We ran HSE on wurtzite-structure AlN with 16.7% of its cation sites occupied by Nd (zero external stress, random alloy modelled by one Al40Nd8N48 SQS, no domain walls) (remark: the same calculation in r2SCAN+rVV10 missed its lab check) and found that its piezoelectric coefficient d33 is 6.7 pm/V, its piezoelectric coefficient d31 is -3.2 pm/V, its piezoelectric coefficient d15 is -5.4 pm/V and its effective thin-film piezoelectric constant d33,f, clamped in plane, along c is 4.46 pm/V. We ran r²SCAN on cation-codoped polar orthorhombic HfO2 containing In (6.25% of cation sites) and Nb (6.25% of cation sites) (fully relaxed, one Hf28In2Nb2O64 special quasirandom structure (SQS), single-domain, x_1 along the long axis and x_3 along P, with P referenced to fluorite) (remark: not checked against measurements) and found that its piezoelectric coefficient d33 is -1.6 pm/V, its piezoelectric coefficient d31 is -5.3 pm/V, its piezoelectric coefficient d32 is -1.5 pm/V, its piezoelectric coefficient d15 is -4.0 pm/V, its piezoelectric coefficient d24 is 7.0 pm/V and its effective thin-film piezoelectric constant d33,f, clamped in plane, along c is -3.38 pm/V. When polar orthorhombic (Pca21) Hf0.5Zr0.5O2 with Nd on 12.5% of the cation sites and compensating vacancies on 3.12% of the O sites (stress-free, one quasi-random Hf14Zr14Nd4O62 cell, single domain, axis 1 the long one and 3 along the polarization as counted from fluorite) is calculated with HSE (remark: not checked against measurements), the piezoelectric coefficient d33 is -1.0 pm/V, the piezoelectric coefficient d31 is -1.0 pm/V, the piezoelectric coefficient d32 is -2.3 pm/V, the piezoelectric coefficient d15 is 0.8 pm/V, the piezoelectric coefficient d24 is 8.1 pm/V and the effective thin-film piezoelectric constant d33,f, clamped in plane, along c is -2.07 pm/V. We ran r²SCAN on cadmium-doped HfO2 in the polar Pca2_1 phase, Cd on 6.25% of cation sites with compensating V_O on 3.12% of O sites (fully relaxed, one Hf30Cd2O62 special quasirandom structure (SQS), single-domain, x_1 along the long axis and x_3 along P, with P referenced to fluorite) (remark: not checked against measurements) and found that its piezoelectric coefficient d33 is -1.0 pm/V, its piezoelectric coefficient d31 is -2.8 pm/V, its piezoelectric coefficient d32 is -2.2 pm/V, its piezoelectric coefficient d15 is -2.5 pm/V, its piezoelectric coefficient d24 is 5.9 pm/V and its effective thin-film piezoelectric constant d33,f, clamped in plane, along c is -2.61 pm/V. When ZrO2 in the polar orthorhombic Pca2_1 structure with La replacing 3.12% and Gd replacing 3.12% of the cations, charge-balanced by vacancies on 1.56% of the O sites (fully relaxed, one Zr30LaGdO63 special quasirandom structure (SQS), single-domain, x_1 along the long axis and x_3 along P, with P referenced to fluorite) is calculated with GGA-PBEsol (remark: not checked against measurements), the piezoelectric coefficient d33 is -3.0 pm/V, the piezoelectric coefficient d31 is -1.5 pm/V, the piezoelectric coefficient d32 is -3.9 pm/V, the piezoelectric coefficient d15 is -2.9 pm/V, the piezoelectric coefficient d24 is 9.5 pm/V and the effective thin-film piezoelectric constant d33,f, clamped in plane, along c is -4.81 pm/V. When wurtzite AlN with Zn on 4.17% of the cation sites and Si on 4.17% of the cation sites (stress-free, one quasi-random Al44Zn2Si2N48 cell, single domain) is calculated with r²SCAN+rVV10 (remark: this method missed its lab check), the piezoelectric coefficient d33 is 4.9 pm/V, the piezoelectric coefficient d31 is -2.0 pm/V, the piezoelectric coefficient d15 is -2.6 pm/V and the effective thin-film piezoelectric constant d33,f, clamped in plane, along c is 3.74 pm/V. We ran GGA-PBEsol on Hf0.5Zr0.5O2 in the polar orthorhombic Pca2_1 structure with Y replacing 6.25% and Ge replacing 3.12% of the cations, charge-balanced by vacancies on 1.56% of the O sites (fully relaxed, one Zr15Hf14Y2GeO63 special quasirandom structure (SQS), single-domain, x_1 along the long axis and x_3 along P, with P referenced to fluorite) (remark: not checked against measurements; functionals disagree widely) and found that its piezoelectric coefficient d33 is -2.0 pm/V and its effective thin-film piezoelectric constant d33,f, clamped in plane, along c is -3.59 pm/V. We ran HSE on cation-codoped polar orthorhombic Hf0.5Zr0.5O2 containing Sc (6.25% of cation sites) and W (3.12% of cation sites) (fully relaxed, one Zr15Hf14Sc2WO64 special quasirandom structure (SQS), single-domain, x_1 along the long axis and x_3 along P, with P referenced to fluorite) (remark: not checked against measurements) and found that its piezoelectric coefficient d33 is -1.8 pm/V, its piezoelectric coefficient d31 is -6.1 pm/V, its piezoelectric coefficient d32 is -1.9 pm/V, its piezoelectric coefficient d15 is -4.9 pm/V, its piezoelectric coefficient d24 is 6.0 pm/V and its effective thin-film piezoelectric constant d33,f, clamped in plane, along c is -3.77 pm/V. When polar orthorhombic (Pca21) HfO2 with Ta on 12.5% of the cation sites and compensating vacancies on 3.12% of the cation sites (stress-free, one quasi-random Hf27Ta4O64 cell, single domain, axis 1 the long one and 3 along the polarization as counted from fluorite) is calculated with GGA-PBEsol (remark: not checked against measurements), the piezoelectric coefficient d33 is -2.4 pm/V, the piezoelectric coefficient d31 is -3.5 pm/V, the piezoelectric coefficient d32 is -3.2 pm/V, the piezoelectric coefficient d15 is -2.2 pm/V, the piezoelectric coefficient d24 is 6.1 pm/V and the effective thin-film piezoelectric constant d33,f, clamped in plane, along c is -4.41 pm/V. When wurtzite-structure Al0.67Sc0.33N with 16.7% of its cation sites occupied by Ga (zero external stress, random alloy modelled by one Al24Sc16Ga8N48 SQS, no domain walls) is calculated with r²SCAN+rVV10 (remark: this method missed its lab check), the piezoelectric coefficient d33 is 19.5 pm/V, the piezoelectric coefficient d31 is -7.2 pm/V, the piezoelectric coefficient d15 is -2.6 pm/V and the effective thin-film piezoelectric constant d33,f, clamped in plane, along c is 10.79 pm/V. When Zn-Hf co-doped wurtzite GaN with 12.5% Zn and 12.5% Hf on the cation sites (zero external stress, random alloy modelled by one Ga36Zn6Hf6N48 SQS, no domain walls) is calculated with r²SCAN+rVV10 (remark: this method missed its lab check), the piezoelectric coefficient d33 is 7.5 pm/V, the piezoelectric coefficient d31 is -3.2 pm/V, the piezoelectric coefficient d15 is -3.4 pm/V and the effective thin-film piezoelectric constant d33,f, clamped in plane, along c is 5.04 pm/V. We ran r²SCAN+rVV10 on Zn-Zr co-doped wurtzite AlN with 16.7% Zn and 16.7% Zr on the cation sites (zero external stress, random alloy modelled by one Al32Zn8Zr8N48 SQS, no domain walls) (remark: this method missed its lab check) and found that its piezoelectric coefficient d33 is 12.3 pm/V, its piezoelectric coefficient d31 is -4.8 pm/V, its piezoelectric coefficient d15 is -3.5 pm/V and its effective thin-film piezoelectric constant d33,f, clamped in plane, along c is 7.85 pm/V. We ran GGA-PBEsol on wurtzite-structure AlN with 25% of its cation sites occupied by In (zero external stress, random alloy modelled by one Al36In12N48 SQS, no domain walls) (remark: the same calculation in r2SCAN+rVV10 missed its lab check) and found that its piezoelectric coefficient d33 is 5.9 pm/V, its piezoelectric coefficient d31 is -2.7 pm/V, its piezoelectric coefficient d15 is -4.4 pm/V and its effective thin-film piezoelectric constant d33,f, clamped in plane, along c is 4.20 pm/V. When wurtzite Al0.75Sc0.25N:Be (18.8% of cation sites) with compensating N vacancies (6.25% of N sites) (zero external stress, random alloy modelled by one Al27Sc12Be9N45 SQS, no domain walls) is calculated with r²SCAN (remark: the same calculation in r2SCAN+rVV10 missed its lab check), the piezoelectric coefficient d33 is 26.5 pm/V, the piezoelectric coefficient d31 is -9.5 pm/V, the piezoelectric coefficient d15 is -1.0 pm/V and the effective thin-film piezoelectric constant d33,f, clamped in plane, along c is 14.00 pm/V. We ran r²SCAN+rVV10 on Li-Si co-doped wurtzite AlN with 12.5% Li and 25% Si on the cation sites (zero external stress, random alloy modelled by one Al30Si12Li6N48 SQS, no domain walls) (remark: this method missed its lab check) and found that its piezoelectric coefficient d33 is 5.3 pm/V, its piezoelectric coefficient d31 is -2.1 pm/V, its piezoelectric coefficient d15 is -2.3 pm/V and its effective thin-film piezoelectric constant d33,f, clamped in plane, along c is 4.15 pm/V. When Mg-Nb co-doped wurtzite GaN with 33.3% Mg and 16.7% Nb on the cation sites (zero external stress, random alloy modelled by one Ga24Mg16Nb8N48 SQS, no domain walls) is calculated with r²SCAN+rVV10 (remark: this method missed its lab check), the piezoelectric coefficient d33 is 13.6 pm/V, the piezoelectric coefficient d31 is -4.7 pm/V, the piezoelectric coefficient d15 is -2.7 pm/V and the effective thin-film piezoelectric constant d33,f, clamped in plane, along c is 8.92 pm/V. We ran GGA-PBEsol on polar orthorhombic Hf0.5Zr0.5O2 (space group 29) with a cation-site Ge fraction of 6.25% (fully relaxed, one Hf15Zr15Ge2O64 special quasirandom structure (SQS), single-domain, x_1 along the long axis and x_3 along P, with P referenced to fluorite) (remark: not checked against measurements; uncertain, as one strain is very soft) and found that its piezoelectric coefficient d33 is -2.1 pm/V, its piezoelectric coefficient d31 is -6.1 pm/V, its piezoelectric coefficient d32 is -2.1 pm/V, its piezoelectric coefficient d15 is -6.4 pm/V and its piezoelectric coefficient d24 is 11.0 pm/V. When cation-codoped polar orthorhombic HfO2 containing Al (3.12% of cation sites) and Nb (3.12% of cation sites) (fully relaxed, one Hf30AlNbO64 special quasirandom structure (SQS), single-domain, x_1 along the long axis and x_3 along P, with P referenced to fluorite) is calculated with r²SCAN (remark: not checked against measurements), the piezoelectric coefficient d33 is -1.6 pm/V, the piezoelectric coefficient d31 is -5.7 pm/V, the piezoelectric coefficient d32 is -1.7 pm/V, the piezoelectric coefficient d15 is -4.8 pm/V, the piezoelectric coefficient d24 is 7.3 pm/V and the effective thin-film piezoelectric constant d33,f, clamped in plane, along c is -3.47 pm/V. We ran DFT-LDA on ZrO2 in the polar orthorhombic Pca2_1 structure with Al replacing 6.25% and Ce replacing 3.12% of the cations, charge-balanced by vacancies on 1.56% of the O sites (fully relaxed, one Zr29Al2CeO63 special quasirandom structure (SQS), single-domain, x_1 along the long axis and x_3 along P, with P referenced to fluorite) (remark: not checked against measurements) and found that its piezoelectric coefficient d33 is -4.7 pm/V, its piezoelectric coefficient d31 is 0.9 pm/V, its piezoelectric coefficient d32 is -3.6 pm/V, its piezoelectric coefficient d15 is -1.3 pm/V, its piezoelectric coefficient d24 is 11.6 pm/V and its effective thin-film piezoelectric constant d33,f, clamped in plane, along c is -5.57 pm/V. We ran DFT-LDA on Ca-Si co-doped wurtzite AlN with 8.33% Ca and 8.33% Si on the cation sites (zero external stress, random alloy modelled by one Al40Ca4Si4N48 SQS, no domain walls) (remark: the same calculation in r2SCAN+rVV10 missed its lab check) and found that its piezoelectric coefficient d33 is 7.3 pm/V, its piezoelectric coefficient d31 is -3.0 pm/V, its piezoelectric coefficient d15 is -4.2 pm/V and its effective thin-film piezoelectric constant d33,f, clamped in plane, along c is 5.19 pm/V. We ran r²SCAN+rVV10 on wurtzite AlN with Mg on 12.5% of the cation sites and Hf on 12.5% of the cation sites (stress-free, one quasi-random Al36Mg6Hf6N48 cell, single domain) (remark: this method missed its lab check) and found that its piezoelectric coefficient d33 is 15.3 pm/V, its piezoelectric coefficient d31 is -5.5 pm/V, its piezoelectric coefficient d15 is -2.5 pm/V and its effective thin-film piezoelectric constant d33,f, clamped in plane, along c is 9.89 pm/V. When Zn-Ge co-doped wurtzite AlN with 8.33% Zn and 8.33% Ge on the cation sites (zero external stress, random alloy modelled by one Al40Zn4Ge4N48 SQS, no domain walls) is calculated with HSE (remark: the same calculation in r2SCAN+rVV10 missed its lab check), the piezoelectric coefficient d33 is 4.9 pm/V, the piezoelectric coefficient d31 is -2.1 pm/V, the piezoelectric coefficient d15 is -2.9 pm/V and the effective thin-film piezoelectric constant d33,f, clamped in plane, along c is 3.72 pm/V. We ran r²SCAN+rVV10 on arsenic-substituted AlN in the wurtzite structure at an anion-site concentration of 8.33% (fully relaxed Al48N44As4 supercell, single-domain) (remark: this method missed its lab check) and found that its piezoelectric coefficient d33 is 4.7 pm/V, its piezoelectric coefficient d31 is -1.8 pm/V, its piezoelectric coefficient d15 is -2.6 pm/V and its effective thin-film piezoelectric constant d33,f, clamped in plane, along c is 3.79 pm/V. When Li-Ti co-doped wurtzite AlN with 4.17% Li and 8.33% Ti on the cation sites (zero external stress, random alloy modelled by one Al42Ti4Li2N48 SQS, no domain walls) is calculated with GGA-PBEsol (remark: the same calculation in r2SCAN+rVV10 missed its lab check), the piezoelectric coefficient d33 is 8.4 pm/V, the piezoelectric coefficient d31 is -3.3 pm/V, the piezoelectric coefficient d15 is -2.9 pm/V and the effective thin-film piezoelectric constant d33,f, clamped in plane, along c is 5.86 pm/V. When polar orthorhombic (Pca21) HfO2 with Si on 3.12% of the cation sites and uncompensated vacancies on 3.12% of the O sites (stress-free, one quasi-random Hf31SiO62 cell, single domain, axis 1 the long one and 3 along the polarization as counted from fluorite) is calculated with HSE (remark: not checked against measurements), the piezoelectric coefficient d33 is -2.6 pm/V, the piezoelectric coefficient d31 is -3.6 pm/V, the piezoelectric coefficient d32 is -0.7 pm/V, the piezoelectric coefficient d15 is -3.2 pm/V, the piezoelectric coefficient d24 is 9.4 pm/V and the effective thin-film piezoelectric constant d33,f, clamped in plane, along c is -3.73 pm/V. We ran GGA-PBEsol on Zn-Hf co-doped wurtzite GaN with 8.33% Zn and 8.33% Hf on the cation sites (zero external stress, random alloy modelled by one Ga40Zn4Hf4N48 SQS, no domain walls) (remark: the same calculation in r2SCAN+rVV10 missed its lab check) and found that its piezoelectric coefficient d33 is 5.1 pm/V, its piezoelectric coefficient d31 is -2.3 pm/V, its piezoelectric coefficient d15 is -3.4 pm/V and its effective thin-film piezoelectric constant d33,f, clamped in plane, along c is 3.63 pm/V. When Na-B co-doped wurtzite ZnO with 4.17% Na and 4.17% B on the cation sites (zero external stress, random alloy modelled by one Zn44Na2B2O48 SQS, no domain walls) is calculated with GGA-PBEsol (remark: the same calculation in r2SCAN+rVV10 missed its lab check), the piezoelectric coefficient d33 is 10.9 pm/V, the piezoelectric coefficient d31 is -5.5 pm/V, the piezoelectric coefficient d15 is -13.0 pm/V and the effective thin-film piezoelectric constant d33,f, clamped in plane, along c is 5.48 pm/V. When Sr-Zr co-doped wurtzite AlN with 25% Sr and 25% Zr on the cation sites (zero external stress, random alloy modelled by one Al24Sr12Zr12N48 SQS, no domain walls) is calculated with HSE (remark: the same calculation in r2SCAN+rVV10 missed its lab check), the piezoelectric coefficient d33 is 25.7 pm/V, the piezoelectric coefficient d31 is -9.1 pm/V, the piezoelectric coefficient d15 is -5.0 pm/V and the effective thin-film piezoelectric constant d33,f, clamped in plane, along c is 13.24 pm/V. We ran r²SCAN on Li-Ta co-doped wurtzite GaN with 12.5% Li and 12.5% Ta on the cation sites (zero external stress, random alloy modelled by one Ga36Li6Ta6N48 SQS, no domain walls) (remark: the same calculation in r2SCAN+rVV10 missed its lab check; functionals disagree widely) and found that its piezoelectric coefficient d33 is -1.2 pm/V and its effective thin-film piezoelectric constant d33,f, clamped in plane, along c is -1.98 pm/V. When aluminum-doped Hf0.5Zr0.5O2 in the polar Pca2_1 phase, Al on 12.5% of cation sites with compensating V_O on 3.12% of O sites (fully relaxed, one Hf14Zr14Al4O62 special quasirandom structure (SQS), single-domain, x_1 along the long axis and x_3 along P, with P referenced to fluorite) is calculated with GGA-PBEsol (remark: not checked against measurements; a more distorted form of the stress-free polar phase is lower; uncertain, as one strain is very soft; linear only in small strains), the piezoelectric coefficient d33 is -7.6 pm/V, the piezoelectric coefficient d31 is -0.4 pm/V, the piezoelectric coefficient d32 is -1.3 pm/V, the piezoelectric coefficient d15 is -30.5 pm/V and the piezoelectric coefficient d24 is 0.3 pm/V. When wurtzite AlN with B on 16.7% of the cation sites (stress-free, one quasi-random Al40B8N48 cell, single domain) is calculated with r²SCAN (remark: the same calculation in r2SCAN+rVV10 missed its lab check), the piezoelectric coefficient d33 is 3.6 pm/V, the piezoelectric coefficient d31 is -1.5 pm/V, the piezoelectric coefficient d15 is -0.8 pm/V and the effective thin-film piezoelectric constant d33,f, clamped in plane, along c is 2.76 pm/V. When cation-codoped polar orthorhombic ZrO2 containing Mg (3.12% of cation sites) and W (3.12% of cation sites) (fully relaxed, one Zr30MgWO64 special quasirandom structure (SQS), single-domain, x_1 along the long axis and x_3 along P, with P referenced to fluorite) is calculated with r²SCAN (remark: not checked against measurements), the piezoelectric coefficient d33 is -2.2 pm/V, the piezoelectric coefficient d31 is -7.0 pm/V, the piezoelectric coefficient d32 is -2.8 pm/V, the piezoelectric coefficient d15 is -5.3 pm/V, the piezoelectric coefficient d24 is 8.5 pm/V and the effective thin-film piezoelectric constant d33,f, clamped in plane, along c is -4.68 pm/V.